DFT results

According to PBE0-D3(BJ)/SMD//B3LYP-D4 with no outer waters, the ligand-exchange equilibrium [Sn(OH)₄(H₂O)₂] + H₃PO₄ ⇌ [Sn(H₂PO₄)(OH)₃(H₂O)₂] + H₂O in water (ligand, in any protonation state: phosphate) (remark: not checked against measurements, and ωB97M-V/SMD's mean absolute error on binding constants is 8.1 log units) has a common logarithm of the reaction equilibrium constant at 25 °C of 7.9.

According to LC-ωPBE-D3(BJ)/SMD//B3LYP-D4 with no outer waters, the aqueous ligand substitution [SiO(OH)₃]⁻ + C₂H₂O₄ → [Si(C₂O₄)(OH)₃]⁻ + H₂O (ligand, in any protonation state: oxalate) (remark: not checked against measurements, and ωB97M-V/SMD's mean absolute error on binding constants is 8.1 log units) has a common logarithm of the reaction equilibrium constant at 25 °C of 12.9.

At the r2SCAN-D4/SMD//B3LYP-D4 with no outer waters level, the aqueous ligand substitution [Ge(OH)₅]⁻ + C₃H₄O₄ → [Ge(C₃H₂O₄)(OH)₃(H₂O)]⁻ + H₂O (ligand, in any protonation state: malonate) (remark: not checked against measurements, and ωB97M-V/SMD's mean absolute error on binding constants is 8.1 log units) shows a common logarithm of the reaction equilibrium constant at 25 °C of 6.2.

At the r2SCAN-D4/SMD//B3LYP-D4 with no outer waters level, the ligand-exchange equilibrium [MoOF₃(H₂O)₂] + HF ⇌ [MoOF₃(HF)(H₂O)] + H₂O in water (remark: not checked against measurements, and ωB97M-V/SMD's mean absolute error on binding constants is 8.1 log units) shows a common logarithm of the reaction equilibrium constant at 25 °C of -4.7.

At the ωB97M-V/C-PCM//B3LYP-D4 with no outer waters and a literature proton hydration energy level, the H⁺-consuming complexation of aqueous [Ta(SO₄)(OH)₃(H₂O)₂] by HSO₄⁻ yielding [Ta(SO₄)₂(OH)(H₂O)₃] and H₂O (ligand, in any protonation state: sulfate) (remark: not checked against measurements, and ωB97M-V/SMD's mean absolute error on binding constants is 8.1 log units) shows a common logarithm of the reaction equilibrium constant at 25 °C of -11.8.

According to DLPNO-CCSD(T)/CBS//B3LYP-D4 plus ωB97M-V/SMD solvation with no outer waters, the ligand-exchange equilibrium [Si(OH)₄] + C₇H₆O₃ ⇌ [Si(C₇H₅O₃)(OH)₃] + H₂O in water (ligand, in any protonation state: salicylate) (remark: not checked against measurements, and ωB97M-V/SMD's mean absolute error on binding constants is 8.1 log units) has a common logarithm of the reaction equilibrium constant at 25 °C of -3.0.

According to ωB97M-V/SMD//B3LYP-D4 with 12 explicit outer waters plus a DLPNO-CCSD(T) correction found without them, the ligand-exchange equilibrium [WOF₃(OH)(H₂O)] + HF ⇌ [WOF₄(H₂O)] + H₂O in water (remark: not checked against measurements, and ωB97M-V/SMD's mean absolute error on binding constants is 1.8 log units) has a common logarithm of the reaction equilibrium constant at 25 °C of -5.1.

According to PBE0-D3(BJ)/SMD//B3LYP-D4 with 12 explicit outer waters, the reaction [MoO₄]²⁻ + C₂H₅NO₂ ⇌ [MoO₃(C₂H₄NO₂)(OH)]²⁻ in aqueous solution (ligand, in any protonation state: glycinate) (remark: not checked against measurements, and ωB97M-V/SMD's mean absolute error on binding constants is 1.8 log units) has a common logarithm of the reaction equilibrium constant at 25 °C of -8.7.